Simulation summary

When AgCu2Al2 (100) (P4/mbm, #127) (film thickness 10.7 Å) is calculated with PBEsol+D3, the work function is 4.51 eV.
When the (11-20) surface of Zr4AlC2Sb (P-6m2) (8.3 Å film) is calculated with DFT (PBEsol), the work function is 3.42 eV.
We ran HSE12 on IrRhZnGa (110) (F-43m, #216) (film thickness 6.3 Å) (remark: doubtful) and found that its work function is 4.76 eV.
When the (110) surface of RhInBi (F-43m) (16.0 Å film) is calculated with DFT (PBEsol), the work function is 4.37 eV.